Formula	System	Method	Remark	Result
substrate-free TiO2 film (tetragonal rutile, P42/mnm) with (101) orientation and 6 layers of cations	at -2% biaxial strain, bare	HSE06 on r2SCAN+rVV10 geometries	not checked against measurements	surface energy (mean of both faces, relative to the equally strained crystal) 1.1 J/m²; magnitude of the difference between its faces' vacuum levels 0.00 eV
unsupported 6-cation-layer HfO2 (010) slab cleaved from the monoclinic P21/c phase	1×2 cell, bare	one-shot HSE06 on r2SCAN+rVV10 orbitals and geometries	not checked against measurements	surface energy (mean of both faces) 1.4 J/m²; energy relative to the bulk monoclinic (P21/c) phase 392.6 meV per cation
a free-standing (001) film of 6 cation layers cut from monoclinic (P21/c) ZrO2	with 1 HF taken up on each face per 27 Å² cell	PBEsol on r2SCAN+rVV10 geometries	not checked against measurements	surface energy (mean of both faces, relative to the crystal and free HF at 0 K) 0.1 J/m²; energy relative to the bulk monoclinic (P21/c) phase and free HF at 0 K 35.1 meV per cation; energy change from the bare film (per HF taken up, negative if favorable) -2.381 eV
a free-standing (010) film of 12 cation layers cut from monoclinic (P21/c) Hf0.5Zr0.5O2	Hf and Zr in alternate planes, bare	r2SCAN+rVV10	not checked against measurements	surface energy (mean of both faces) 1.7 J/m²; energy relative to the bulk monoclinic (P21/c) phase 236.3 meV per cation; magnitude of the difference between its faces' vacuum levels 0.08 eV
(100) slab in vacuum with 8 cation layers cleaved from bulk rock-salt GaN (space group Fm-3m)	bare	one-shot HSE06 on r2SCAN+rVV10 orbitals and geometries	not checked against measurements	surface energy (mean of both faces) 1.0 J/m²; energy relative to the bulk wurtzite (P63mc) phase 1113.8 meV per cation; energy of the crystal that it was cut from relative to the bulk wurtzite (P63mc) phase 971.7 meV per cation
moly disilicide (MoSi2)	(5 4 -3) face, C11b structure, unreconstructed, vicinal to (110)	PBEsol	not checked against measurements	surface energy 2.6 J/m²
substrate-free film of 4 cation layers cut parallel to (10-10) from a wurtzite-type AlN crystal (P63mc)	bare	r2SCAN on r2SCAN+rVV10 geometries	not checked against measurements	surface energy (mean of both faces) 2.4 J/m²; energy relative to the bulk wurtzite (P63mc) phase 588.1 meV per cation; magnitude of the difference between its faces' vacuum levels 0.01 eV